DFT results

According to PBE0, a complex of Hf-site Mg and O-site N in monoclinic hafnia in P2₁/c (remark: the host may rearrange around N_O(+3)) has a pairing energy (energy cost of separating the pair) for (Mg_Hf–N_O)⁺ from Mg_Hf²⁻ + N_O³⁺ of 2.83 eV.
According to PBE0, a complex of Zr-site Mg and Zr-site Ta in baddeleyite (zirconium dioxide) has a pairing energy (energy cost of separating the pair) for (Mg_Zr–Ta_Zr)⁻ from Mg_Zr²⁻ + Ta_Zr⁺ of 0.51 eV and a pairing energy (energy cost of separating the pair) for (Mg_Zr–Ta_Zr)²⁻ from Mg_Zr²⁻ + Ta_Zr⁰ of 0.11 eV.
At the PBE0 level, a complex of O-site N and Al-site Y in alpha-aluminum oxide in R3̄c shows a pairing energy (energy cost of separating the pair) for (N_O–Y_Al)⁺ from N_O⁺ + Y_Al⁰ of 0.64 eV, a pairing energy (energy cost of separating the pair) for (N_O–Y_Al)⁰ from N_O⁰ + Y_Al⁰ of 0.11 eV and a pairing energy (energy cost of separating the pair) for (N_O–Y_Al)⁻ from N_O⁻ + Y_Al⁰ of -0.23 eV.
According to hybrid DFT (HSE06), a complex of N-site As and Ga-site Ge in alpha-gallium nitride has a pairing energy (energy cost of separating the pair) for (As_N–Ge_Ga)⁺ from As_N⁰ + Ge_Ga⁺ of 0.15 eV.
At the PBE0 level, Si on Hf's site next to W on Hf's site in HfZrO4 in Pc (an ordered alloy) (remark: some electrons of Si_Hf–W_Hf(-3) may be the host's own; some electrons of Si_Hf(-2) may be the host's own) shows a pairing energy (energy cost of separating the pair) for (Si_Hf–W_Hf)³⁻ from Si_Hf²⁻ + W_Hf⁻ of 0.20 eV.
At the PBE0 level, a complex of Si-site Ga and Cu in an interstitial position in low quartz (silica) shows a pairing energy (energy cost of separating the pair) for (Ga_Si–Cuᵢ)⁺ from Ga_Si⁰ + Cuᵢ⁺ of 2.82 eV and a pairing energy (energy cost of separating the pair) for (Ga_Si–Cuᵢ)⁰ from Ga_Si⁻ + Cuᵢ⁺ of 1.48 eV.
According to PBE0, a complex of O-site C and O-site Cl in β-gallium(III) oxide has a pairing energy (energy cost of separating the pair) for (C_O–Cl_O)⁺ from C_O⁰ + Cl_O⁺ of 0.18 eV and a pairing energy (energy cost of separating the pair) for (C_O–Cl_O)⁻ from C_O²⁻ + Cl_O⁺ of 1.39 eV.